{"formula": "Nb₆CoRh", "sg": "Pm-3", "xc": "PBEsol", "mean atomic volume [Å3/atom]": 16.2}
{"formula": "LiGaC4N4", "sg": "P-43m", "xc": "AM05", "mean atomic volume [Å3/atom]": 21.3}
{"formula": "Ni₂Au₃CuSn₆", "sg": "P-31m", "case": "biaxially strained by -0.5% in the (0001) plane", "xc": "r2SCAN", "mean atomic volume [Å3/atom]": 19.8}
{"formula": "PtCu₃", "sg": "P4/nmm", "case": "biaxially strained by -2.4% in the (001) plane", "xc": "r2SCAN", "mean atomic volume [Å3/atom]": 12.4}